DFT results

1. amorphous WO$_3$ slab with a surface OH density of 4.1 per nm², modeling the native oxide on tungsten, reaction O-H* + Mo(NtBu)2(NMe2)2 → O-Mo(NtBu)2(NMe2)* + HNMe2 (Mo(NtBu)2(NMe2)2 = bis(tert-butylimido)bis(dimethylamido)molybdenum), supercell area 1.46 nm², p$_{gas}$ = 10 Pa: transition-state theory on optB88-vdW//r2SCAN+rVV10 (remark: r2SCAN+rVV10 missed its lab check on sticking probabilities; an upper limit; no saddle was found; one patch of a glass that a learned potential made) decadic logarithm of the reaction probability per incident molecule at 250 °C 0.0
2. gas-phase oxidative addition Ru(CH3)Cp(CO) + NH3 → RuH(CH3)(NH2)Cp(CO): transition-state theory with Eckart tunneling on ωB97M-V//ωB97X-D3(BJ) (remark: this method missed its lab check on rates; may be far slower at low pressure) base-10 logarithm of the high-pressure-limit probability of reaction per collision at 100 °C -11.8, base-10 logarithm of the high-pressure-limit probability of reaction per collision at 200 °C -10.4, base-10 logarithm of the high-pressure-limit probability of reaction per collision at 300 °C -9.4, base-10 logarithm of the high-pressure-limit probability of reaction per collision at 400 °C -8.7
3. the gas-phase addition MoO2(acac)2 + HCl → MoO(acac)2(OH)Cl, acac: acetylacetonate: transition-state theory with Eckart tunneling on ωB97M-V//ωB97X-D3(BJ) (remark: not checked against measurements; part of the path wasn't followed, so the barrier may be higher; may be far slower at low pressure) base-10 logarithm of the high-pressure-limit probability of reaction per collision at 100 °C -15.5, base-10 logarithm of the high-pressure-limit probability of reaction per collision at 200 °C -13.3, base-10 logarithm of the high-pressure-limit probability of reaction per collision at 300 °C -11.8, base-10 logarithm of the high-pressure-limit probability of reaction per collision at 400 °C -10.8
4. bare TiN(100) slab, reaction Ru(EtCp)2 → C14H17Ru* + H* (by C-H scission, on the surface's metal atoms; Ru(EtCp)2 = bis(ethylcyclopentadienyl)ruthenium) at a full inhibitor layer of acetic acid (bound by AcOH → C2H3O2* + ½ H2; 5.6 per nm²), less one molecule per cell,, supercell area 1.78 nm², p$_{gas}$ = 10 Pa: transition-state theory on rev-vdW-DF2//r2SCAN+rVV10 (remark: not checked against measurements; its electronic state is in doubt; no saddle was found; the products lie above the transition state; with estimated vibrations) decadic logarithm of the reaction probability per incident molecule at 250 °C -11.3
5. O-MoCl$_4$*-bearing amorphous SiO$_2$ surface with 4.1 OH per nm², made by O-H* + MoCl$_5$ → O-MoCl$_4$* + HCl, reaction MoCl4* + H2 → MoHCl3* + HCl, supercell area 1.45 nm², p$_{gas}$ = 10 Pa: transition-state theory on r2SCAN+rVV10 (remark: not checked against measurements; from a constrained structure, not a true saddle; one patch of a glass that a learned potential made; the precursor's own reaction is doubtful; the slab has a lower form; with estimated vibrations) decadic logarithm of the reaction probability per incident molecule at 250 °C -10.0
6. NbF$_4$ + HF abstraction channel of the gas-phase H + NbF$_5$ reaction: transition-state theory with Eckart tunneling on ωB97M-V//ωB97X-D3(BJ) (remark: not checked against measurements) base-10 logarithm of the high-pressure-limit probability of reaction per collision at 100 °C -10.7, base-10 logarithm of the high-pressure-limit probability of reaction per collision at 200 °C -8.9, base-10 logarithm of the high-pressure-limit probability of reaction per collision at 300 °C -7.7, base-10 logarithm of the high-pressure-limit probability of reaction per collision at 400 °C -6.8
7. H/Si(100)-(2×1) at one H per dimer atom, reaction Si-H* + Mo(NMe2)4 → Si-Mo(NMe2)3* + HNMe2 (Mo(NMe2)4 = tetrakis(dimethylamido)molybdenum), supercell area 1.18 nm², p$_{gas}$ = 10 Pa: transition-state theory on rev-vdW-DF2//r2SCAN+rVV10 (remark: this method missed its lab check on sticking probabilities; a higher saddle may lie on the way) decadic logarithm of the reaction probability per incident molecule at 250 °C -5.9
8. bare W(110), reaction EtSH → SEt* + H* (by S-H scission; EtSH = ethanethiol), 1.13 nm² cell, gas at 10 Pa: transition-state theory on optB88-vdW//r2SCAN+rVV10 (remark: r2SCAN+rVV10 missed its lab check on sticking probabilities; an upper limit; no saddle was found) decadic logarithm of the reaction probability per incident molecule at 250 °C 0.0